First-principles data

| crystal | symmetry | case | method | calculated bandgap [eV] |
|---|---|---|---|---|
| orthorhombic Na2H11PO8 | Pmn2_1 | [100] axis strained by +3%, remaining dimensions unchanged | OFR2 | 5.2 |